DFT results

Compound, Space group, Functional, Result
Al6C11Zr7, R-3m, r2SCAN, calculated VBM–CBM gap 0.0 eV
Bi2Br5Cl, Pm, r2SCAN+rVV10, cell volume per atom 34 Å3/atom
K3Mg2NaO8Si2, P-4, r2SCAN+rVV10, cell volume per atom 14 Å3/atom
Hf3Ni3Sb4, I-43d, HSE06, calculated direct band gap 0.99 eV; calculated band gap with SOC 0.71 eV